DFT results

| compound | symmetry | system | functional | peak directionally averaged thermoelectric power factor for electrons, predicted by a model fit to full matrix elements [μW/(cm K²)] |
|---|---|---|---|---|
| HgZn₂BeSe₄ | No. 82 | carriers: electrons | a model fitted to full electron-phonon transport (PBEsol, on bands fitted to HSE06's) | 5.6 |
| InGa₃N₄ | No. 186 | - | a model fitted to full electron-phonon transport (PBEsol, on bands fitted to HSE06's) | 17 |